formula	system	functional	remark	core-level Ni 2p3/2 binding-energy shift (relative to the substrate's own line) [eV]	initial-state part of the Ni 2p3/2 shift (relative to the substrate's own line) [eV]	final-state (screening) part of the Ni 2p3/2 shift (relative to the substrate's own line) [eV]
NiSi(010) (clean surface, Pnma indexing, b = shortest axis)	surface Ni atom (bonded to 5 Si, and to Zn of the adsorbate; 0.1 Å below the adsorbate-free surface's top heavy atom) beside intact adsorbed ZnEt2, adsorption density 0.44 nm⁻²	r²SCAN ΔSCF on r²SCAN+rVV10 geometries	its lab check passed, but had no case like this; the thin slab distorts; the surface is metastable, as it has a lower form; at best metastable, as a reacted form is lower	-0.74	-0.68	-0.06